Calculations on a Zn atom (neighbours O at 1.94 and 2.00 Å; H at 1.55 Å; nearest metal In at 2.93 Å; 1.55 Å from the defect) at an O vacancy holding one H (charge 0; as H on metal; the missing O was bonded to 1 In, 1 Ga and 1 Zn; nearest metals Zn at 2.1 Å, Ga at 2.2 Å, In at 2.3 Å, Zn at 2.8 Å and In at 3.0 Å) in low-density non-crystalline InGaZnO$_4$ (mass density 5.24 g/cm³) with LAK on r2SCAN geometries (remark: not checked against measurements; a learned potential made the glass; the isotropic part lacks core polarization; this form is never the stable one in HSE06) yield an A$_{iso}$(⁶⁷Zn) of -17.0 MHz, a smallest-magnitude ⁶⁷Zn A-tensor principal component of -13.3 MHz, a principal value of A(⁶⁷Zn) with the second-largest magnitude of -18.0 MHz and a largest-magnitude ⁶⁷Zn A-tensor principal component of -19.8 MHz.
Calculations on Sc2Pt3Si2 (space group Pbam) (r2SCAN structure, axes c < a < b) with HSE06 + Boltzmann transport with a constant relaxation time (remark: the same calculation in r2SCAN missed its lab check on Hall coefficients for a constant mean free path; the mean Hall coefficient's sign depends on the scattering that is assumed; so anisotropic that a polycrystal's value can lie far from the mean) yield an ordinary R$_H$ at 295 K (H ∥ a, low-field limit, negative if electron-like) of 33.2 ×10⁻¹⁰ m³/C, an ordinary Hall coefficient R$_0$ at 295 K in a weak field parallel to b (negative for electron-like carriers) of -11.5 ×10⁻¹⁰ m³/C, an ordinary Hall resistivity per unit field ρ$_H$/B at 295 K for weak B along c (negative for electron-like conduction) of 6.67 ×10⁻¹⁰ m³/C and an ordinary ⟨R$_H$⟩ (295 K, B → 0, orientation average) of 9.46 ×10⁻¹⁰ m³/C.
With r2SCAN, we obtain for polar orthorhombic (Pca21) ZrO2 with Ge on 3.12% of the cation sites and uncompensated vacancies on 3.12% of the O sites (stress-free, one quasi-random Zr31GeO62 cell, uniform polarization reversal with the polar and spacer layers swapping roles) (remark: the same calculation in r2SCAN+rVV10 missed its lab check; real films switch at far lower fields) a theoretical intrinsic coercivity from the steepest slope of the polarization-reversal path, forward of 8.5 MV/cm and a homogeneous-switching coercive field from the path's steepest slope, backward of 5.9 MV/cm.
With RPBE//rev-vdW-DF2, we obtain for the reaction Mo(CH2CHCH2)Cp(CO)2* → Mo(CH2CHCH2)Cp(CO)* + CO* on Mo(110) precovered with 4.6 H per nm² (1.75 nm² of surface per periodic cell) a transition-state energy relative to the gas-phase reactant of -1.90 eV and a change in transition-state energy from the clean surface, with both energies relative to the gas of 0.03 eV.
Calculations on a vacancy of C next to a vacancy of Si in 4H-SiC (space group P63mc) (on the quasi-cubic site of C and the quasi-cubic site of Si, net spin 1 μB at charge -1 and 0 μB at charge -2, in a metastable form at charge -2) with r2SCAN yield a configuration-coordinate difference ΔQ between the q = -1 and q = -2 equilibrium geometries of 0.71 amu^½ Å and a largest atomic displacement between the -1 and -2 charge states of 0.07 Å.
Calculations on Al(CH3CH(CH2)CH3)(acac) adsorbed on Al/Ir-terminated IrAl(110) (acac: acetylacetonate) with rev-vdW-DF2 yield a shortest Al–Ir bond length between adsorbate and surface of 2.51 Å, a shortest Al(adsorbate)–Al(surface) bond length of 2.75 Å, a shortest C–Ir bond length between adsorbate and surface of 2.21 Å, a shortest O–Al bond length between adsorbate and surface of 1.86 Å, an Al-C bond length of the adsorbed species of 1.97 Å and a max. C-C bond length (adsorbate) of 1.54 Å.
Calculations on Al-doped tetragonal (P42/nmc) HfO$_2$ with Al on 12.5% of cation sites and compensating vacancies on 3.12% of O sites (ε$_{xx}$ = ε$_{yy}$ = -2% referred to the polar phase's (111) plane, this phase's own lowest-energy orientation, one SQS realization, Hf$_{28}$Al$_4$O$_{62}$) with r2SCAN+rVV10 (remark: this method missed its lab check; the tetragonal cell is distorted, and is tetragonal only on average) yield an average low-frequency dielectric constant at constant strain of 23.1, an out-of-plane static dielectric constant (constant strain, fourfold axis ~55° from the surface normal) of 24.3, a lowest principal clamped static permittivity ε^S of 17.6, an ε$_2$^S (static, ε$_1$^S ≤ ε$_2$^S ≤ ε$_3$^S, principal values) of 24.5 and a largest principal static ε$_r$ at constant strain of 27.2.
With transition-state theory on rev-vdW-DF2//r2SCAN+rVV10, we obtain for the reaction N-H* + Hf(MeCp)2Me(OMe) → N-Hf(MeCp)2(OMe)* + CH4 (Hf(MeCp)2Me(OMe) = methoxo(methyl)bis(methylcyclopentadienyl)hafnium) at a full inhibitor layer of acetylacetone (enol) (bound by Hacac + NH2* → C5H7O2* + NH3; 3.4 per nm²) on amorphous Si$_3$N$_4$, surface groups: 4.3 NH$_2$/nm² + 4.3 NH/nm² (1.16 nm² periodic slab, gas held at 10 Pa) (remark: not checked against measurements; from a constrained structure, not a true saddle; its edge-sharing tetrahedra may be unusually reactive; one patch of a glass that a learned potential made; the final products' energy is unknown; the slab has a lower form; with estimated vibrations) a log10 of the net rate per site in s⁻¹ at 150 °C, ignoring competing reactions of -90.1, a log10 of the net rate per site in s⁻¹ at 250 °C, ignoring competing reactions of -73.8 and a log10 of the net rate per site in s⁻¹ at 350 °C, ignoring competing reactions of -62.7.